Computed values

Ta4NbVN6 (space group P-6) by PBEsol -> density of states within about 0.4 eV of the Fermi level 0.201 states/eV per atom, shear modulus (Hill average) 184.7 GPa, Young's modulus (Hill average) 463.4 GPa, elastic constant C11 533.5 GPa, elastic constant C12 220.7 GPa, elastic constant C13 163.1 GPa
Sc₂CuAg (space group P4/mmm, no. 123) by WC -> density of states within about 0.4 eV of the Fermi level 0.923 states/eV per atom
TiNb₅W₂Al₄ (space group I4mm, no. 107) by PBEsol -> density of states within about 0.4 eV of the Fermi level 0.753 states/eV per atom
Ti₃VCr₂N₆ (space group C2/m, no. 12) by HSE06 -> density of states within about 0.4 eV of the Fermi level 0.167 states/eV per atom, spin polarisation near the Fermi level -81.62 %, largest spin moment on one atom 2.510 μB